{"formula": "am-InGaZnO₄", "case": "O atom (bonded to 1 Ga and 3 Zn; 3.32 Å from the defect) at an O vacancy holding one H (charge +1; as H on metal; the missing O was bonded to 3 In and 1 Zn; nearest metals In at 2.1 Å, In at 2.3 Å, In at 2.4 Å, Zn at 2.4 Å and Zn at 3.0 Å)", "xc": "LAK on r²SCAN geometries", "remark": "such values missed their lab check; a learned potential made the glass", "¹⁷O quadrupole coupling C_Q (eQV_zz/h) [MHz]": -2.22}